Calculated properties

Formula	Space group	Case	Functional	Remark	Result
germanium-IV	-	-	MS2	-	DOS within ~0.2 eV of E_F 0.140 states/eV per atom
Co3O4Sn	P3m1, #156	-	PBEsol	-	DOS within ~0.2 eV of E_F 0.861 states/eV per atom; spin polarization P close to the Fermi level -31.38 %; maximum atom-resolved spin moment 2.273 Bohr magnetons
Ge6TiVW	P2, #3	[010] axis strained uniaxially by +2.4%	RPBE	-	DOS within ~0.2 eV of E_F 0.507 states/eV per atom; E_strained − E_unstrained 8.283 meV per atom; applied uniaxial stress (σ > 0 for tension) 6.919 GPa
AuNb	P4/nmm, #129	-	r²SCAN	-	DOS within ~0.2 eV of E_F 0.606 states/eV per atom
VFe3N	P4/mmm	-1.5% biaxial strain in the (110) plane, other dimensions held	r²SCAN	doubtful	DOS within ~0.2 eV of E_F 0.912 states/eV per atom; spin polarization P close to the Fermi level -51.83 %; maximum atom-resolved spin moment 2.719 Bohr magnetons
AgGa6Ir	P-6m2, #187	-	optB88-vdW	-	DOS within ~0.2 eV of E_F 0.390 states/eV per atom
TaTi2W3	P3m1, #156	(0001) plane strained biaxially by +1.6%	r²SCAN	-	DOS within ~0.2 eV of E_F 1.020 states/eV per atom; E_strained − E_unstrained 8.698 meV per atom; avg. in-plane stress (+ = tension) 5.302 GPa
TiCu	R-3m	-	PBE	-	DOS within ~0.2 eV of E_F 1.240 states/eV per atom